First-principles data

Calculations on the removal of one surface atom as Ta(g) on tantalum (110) surface, bare before adsorption, with 6.5 × 10¹⁴ O atoms/cm² adsorbed (0.92 nm² cell) with r2SCAN+rVV10 (remark: not checked against measurements; an upper bound) yield a removal energy of the most easily removed site found, with surface species providing any ligands of 8.80 eV.
With PBEsol ΔSCF on r2SCAN+rVV10 geometries, we obtain for a surface O atom (bonded to 3 Hf, and to In of the adsorbate; 1.4 Å below the adsorbate-free surface's top heavy atom) beside intact adsorbed InCl3 on hydroxylated monoclinic HfO2(-111), with 2.3 terminal OH and 2.3 bridging OH per nm² (coverage 0.76 per nm²) (remark: its lab check passed, but had no case like this) an O 1s BE (vs. E_vac of the adsorbate-free surface, one-point calibration to experiment) of 535.20 eV and an oxygen 1s core-electron binding energy shift (ΔCEBE) from the same level in the substrate of -0.14 eV.
Calculations on polar orthorhombic (Pca21) HfO2 with Sc on 6.25% of the cation sites and V on 6.25% of the cation sites (stress-free, one quasi-random Hf28Sc2V2O64 cell, uniform polarization reversal with the polar and spacer layers swapping roles) with r2SCAN+rVV10 (remark: not checked against measurements; another path to the same state is lower) yield a switching barrier E_b of 47.6 meV per formula unit.
With RPBE//rev-vdW-DF2, we obtain for the reaction 3 RhCl(PF3)2(g) + 11/4 Si2H6(g) → Rh3Si4(s) + 6 PF3(g) + 3/2 SiCl2(g) + 33/4 H2(g) (remark: this method missed its lab check, putting depositions too far uphill) an electronic contribution to the reaction energy of -5.02 eV, a Δ_rG at 200 °C, p_i = 1 bar for every gas of -11.39 eV, a Δ_rG at 300 °C, p_i = 1 bar for every gas of -12.56 eV and a Δ_rG at 400 °C, p_i = 1 bar for every gas of -13.73 eV.